First-principles data

Crystal & Symmetry & System & Theory & Remark & Result \\
\hline
HfSe$_{3}$ & P2$_{1}$/m & cadmium-on-selenium substitution (site 2 of 3), 1 out of 24 & r2SCAN+D3(BJ)-ATM & - & calculated energy of the lowest unoccupied state relative to the highest occupied state 0.000 eV \\
L12-ordered Fe$_{3}$Pt & - & silicon-on-iron substitution, 1 out of 24 & r2SCAN & doubtful & net magnetic moment of the simulation cell (spin only) 68.48 μ_B \\
SnGe3RuP4 & P1 & - & PBEsol & - & electron effective mass m* 0.20 m0 \\
Co$_{2}$ZnGe & P4/mmm & - & MACE-MPA-0 (machine-learned potential) & - & bulk modulus B 181 GPa \\